At the HISS level, Pb3SeTe2 (C2/c) shows a calculated band-gap energy of 1.1 eV. At the DFT-r2SCAN level, Sb substituting for Pb (SbPb) in tetragonal TiPbO3 (1 of 8 replaced) shows a calculated electronic gap between occupied and empty levels of 0.000 eV.